When a neutral K vacancy in tetragonal K2RuMoO6 [P4/mmm, tetragonal] (calculated in a cell of 30 atoms) is calculated with DFT-PBE, the density of states within about 0.4 eV of the Fermi level is 0.342 states/eV per atom.
We ran DFT-r2SCAN on tetragonal Pb2ZrTiO6 [I4/m, tetragonal] (remark: doubtful) and found that its electron effective mass is 0.85 electron masses.